First-principles data

V_N near the Al2O3/GaN(0001) interface, 6.2 Å into the GaN from interface 2 (N-face (000-1) GaN against Al2O3), site bonded to 4 Ga by TASK (remark: one site in one model; the same calculation in HSE06 missed its lab check) -> energy of the +1/0 transition level relative to the valence-band edge of GaN 2.57 eV, energy of the 0/-1 transition level relative to the valence-band edge of GaN 2.66 eV
interstitial H near the Si3N4/GaN interfaces on both polar faces, in the amorphous Si3N4 layer adjoining the N face of GaN, (000-1), 1.8 Å away from interface 2, the +1 charge state binding to 1 N, the -1 state to 1 Si by hybrid DFT (HSE06) (remark: one site in one model; a metastable level; the H stays a proton, with its electrons on the stack's own atoms; its depth differs with its charge; this method missed its lab check) -> energy of the 0/-1 transition level relative to the valence-band edge of GaN 2.94 eV, energy from the 0/-1 defect transition level up to the GaN CBM 0.27 eV, ε(0/-1) − E_VBM, a-Si3N4 2.60 eV, trap level (0/-1) below E_C of a-Si3N4 1.84 eV
interstitial H near the interface of SiO2 on GaN(1-100), 5.7 Å into the GaN from interface 1, bonded to 1 Ga + 1 N at charge +1, bonded to 3 Ga at charge -1 by TASK (remark: one site in one model; a metastable level in HSE06; the H stays a proton, with its electrons on the stack's own atoms; the same calculation in HSE06 missed its lab check) -> energy of the +1/0 transition level relative to the valence-band edge of GaN 3.04 eV, energy of the 0/-1 transition level relative to the valence-band edge of GaN 1.65 eV
interstitial H near the interface of pseudomorphic Al0.25Ga0.75N on GaN(0001), 2.5 Å into the Al0.25Ga0.75N from interface 1, the Ga face, (0001), of GaN against Al0.25Ga0.75N, bonded to 1 Ga + 1 N at charge +1, bonded to 1 Al + 2 Ga at charge -1 by DFT (r2SCAN) (remark: one site in one model; its depth differs with its charge; the same calculation in HSE06 missed its lab check) -> energy of the +1/-1 transition level relative to the valence-band edge of GaN 2.19 eV
an N dangling bond (backed by three Ga) near the interface of Al2SiO5 on GaN(0001), 1.3 Å into the GaN from interface 2, the N face, (000-1), of GaN against Al2SiO5 by TASK (remark: one site in one model; the same calculation in HSE06 failed its lab check on Si and SiC) -> energy of the 0/-1 transition level relative to the valence-band edge of GaN 0.78 eV